DFT results

hybrid DFT (HSE06) run on AgGeSiP₃(0 1 0) in Cm, no. 8, d_slab = 3.8 Å finished: calculated band gap = 1.50 eV
hybrid DFT (HSE06) run on Zr₄AlN₃ in P6₃/mmc, no. 194 finished: density of states N(E) averaged over approximately EF ± 0.4 eV = 0.209 states/eV per atom
DFT (r2SCAN) run on wurtz-stannite MgCu₂SiS₄, substitutional Cl impurity at the S site (site 2 of 3), 1 in every 16 substituted finished: total magnetization of the cell = 1 μB, maximum spin magnetic moment on a single atom = 0.281 μB
rMS-RPBEl run on CsHg₂GaTe₄(0 0 1) in I222, no. 23, d_slab = 4.7 Å finished: ionization energy = 5.19 eV
DFT (r2SCAN) run on Sn₃Ge₄ in R3̄m, no. 166, substitutional As impurity at the Ge site (site 2 of 4), 1 in every 24 substituted finished: substitution energy = 0.24 eV
hybrid DFT (HSE06) run on WTi₃Mo₂C₆ in C2/m, no. 12 finished: density of states N(E) averaged over approximately EF ± 0.4 eV = 0.247 states/eV per atom
vdW-DF run on Ba₂Ir₃O₈ in C2/m, no. 12, substitutional Cl impurity at the O site (site 2 of 3), 1 in every 16 substituted (remark: doubtful: the average over energy may be far from the value at the Fermi level itself, and can even change the other way) finished: density of states N(E) averaged over approximately EF ± 0.4 eV = 0.416 states/eV per atom
hybrid DFT (HSE06) run on A15 Nb3Sn in Pm-3n, Ta substituting for Nb, 1 in 24 (remark: doubtful: the cells may differ in a second way, such as a distortion that only some of them made, so their differences needn't come from the stated change) finished: density of states N(E) averaged over approximately EF ± 0.4 eV = 0.819 states/eV per atom
hybrid DFT (HSE06) run on Ba₂HgAsBi(1 0 0) in Cmc2₁, no. 36, d_slab = 9.6 Å finished: electron affinity (EA) = 2.87 eV
hybrid DFT (HSE06) run on TiPtSi₂(0 1 0) in Pmn2₁, no. 31, d_slab = 11.1 Å (remark: doubtful: it includes the strain energy of another functional's geometry) finished: specific surface energy = 1.68 J m-2
vdW-DF-cx run on LaPt(1 1 0) in Fm3̄m, no. 225, d_slab = 8.4 Å (remark: doubtful: it includes the strain energy of another functional's geometry) finished: specific surface energy = 1.24 J m-2
DFT (r2SCAN) run on ScAg₂InO₄ in P3̄m1, no. 164 finished: ΔHf = -1.87 eV per atom
hybrid DFT (HSE06) run on CaAu8Al4 in C2/m finished: density of states N(E) averaged over approximately EF ± 0.4 eV = 0.259 states/eV per atom
PBEsol+U run on RaCuB₂O₅ in C2, no. 5, substitutional Al impurity at the Cu site, x_Al = 20% finished: total magnetization of the cell = 3 μB, maximum spin magnetic moment on a single atom = 0.714 μB
EAM (force field) run on CoPt₃Ni₄ in C2, no. 5 finished: cell volume per atom = 12.1 Å^3/atom
r2SCAN+D3(BJ) run on Ta₂WVS₈ in Pmm2, no. 25, neutral F in an interstitial position, relative to the pure elements, supercell of 24 atoms (remark: doubtful: it includes the strain energy of another functional's geometry) finished: E_f = -1.39 eV
HISS+SOC run on BaPbHgO2Br2 in Cm, (010) surface, 4.1 Å film finished: calculated band gap = 4.53 eV
DFT (r2SCAN) run on ScZrGe in P4/nmm, (001) surface, 7.5 Å film finished: mean distance to the closest neighbouring atom = 2.897 Å, film thickness measured between the outermost atomic centers = 5.079 Å, shortest nearest-neighbor distance = 2.878 Å
hybrid DFT (HSE06) run on Y₂TaPd₉ in P4/mmm, no. 123, neutral Y vacancy, calculated in a cell of 24 atoms finished: density of states N(E) averaged over approximately EF ± 0.4 eV = 0.300 states/eV per atom
optPBE-vdW run on AgAlTeSe in I212121 finished: cell volume per atom = 28.5 Å^3/atom
DFT (PBEsol) run on Zr₅Ge₃ in Fmmm, no. 69, substitutional Ga impurity at the Ge site (9-fold site), 1 in every 12 substituted finished: substitution energy = 0.76 eV
DFT (PBEsol) run on La3Pt2NiIn3 in P-62m (remark: without LO-TO splitting) finished: maximum zone-center phonon frequency (no LO-TO splitting) = 180 1/cm
SCAN run on La₃Al₅SnO₁₄ in P321, no. 150 (remark: doubtful: it includes the strain energy of another functional's geometry) finished: ΔHf = -3.40 eV per atom
AM05 run on Co2PtNi4 in Imm2, (010) surface, 8.7 Å film finished: density of states N(E) averaged over approximately EF ± 0.2 eV = 1.375 states/eV per atom, degree of spin polarisation around EF = -71.98 %, maximum spin magnetic moment on a single atom = 1.915 μB
DFT-LDA run on NiAgAl₃(112̄0) in R3m, no. 160, d_slab = 7.1 Å (remark: doubtful: it includes the strain energy of another functional's geometry) finished: specific surface energy = 1.34 J m-2
hybrid DFT (HSE06) run on orthorhombic perovskite calcium titanate, substitutional Bi impurity at the Ti site, 1 in every 8 substituted (remark: doubtful: it includes the strain energy of another functional's geometry) finished: substitution energy = 9.02 eV
DFT (PBEsol) run on Mg2Cd3STe4 in R3m, (11-20) surface, 4.5 Å film finished: specific surface energy = 0.26 J m-2
PBEsol+DMFT run on V₄SnC₂Se(112̄0) in P6̄m2, no. 187, d_slab = 4.6 Å finished: largest paramagnetic-state d-shell local moment at long times = 0.303 μB, highest instantaneous on-site magnetic moment of the d electrons = 1.813 μB, quasiparticle mass enhancement 1/Z = 1.256
PET-MAD-S 1.6 (machine-learned potential) run on La2Ta2O5Se2 in I4/mmm, neutral Ta vacancy, 33-atom cell, from the pure elements finished: E_f = 0.18 eV
hybrid DFT (HSE06) run on Mn₂Fe₉Co in P6̄m2, no. 187 (remark: not the ground state) finished: ΔHf = 0.12 eV per atom
DFT (PBEsol) run on Ag₃Te₂(0 0 1) in P4̄2₁m, no. 113, d_slab = 15.4 Å finished: density of states N(E) averaged over approximately EF ± 0.2 eV = 0.655 states/eV per atom
r2SCAN+rVV10 run on TlMnSbI₆(112̄0) in P312, no. 149, d_slab = 15.0 Å (remark: doubtful: it includes the strain energy of another functional's geometry) finished: specific surface energy = 0.21 J m-2